First-principles data

compound; system; method; remark; charge state stable for all Fermi levels in the Si band gap [e]
near-interface O vacancy at the nitrided SiO2/Si(001) interface; 0.1 Å from interface 1 in a-SiO2, coordinated by 2 Si; r²SCAN; "one site in one model; shallow levels aren't counted"; 0.00
a Si dangling bond (backed by two Si and one O) with added SH near the interface of HfSiO4 on Si(001); 0.6 Å into the Si from interface 2, the lower (001) face of Si against HfSiO4; r²SCAN; "one site in one model; shallow levels aren't counted; a lower structure may be missing"; 0.00
H-decorated N_Si near the (001) Si–Si4O5N2 interface; 2.1 Å on the silicon side of interface no. 1; HSE; "one site in one model; shallow levels aren't counted; the passivant doesn't stay bonded at the defect; includes a wider rearrangement of the stack"; 0.00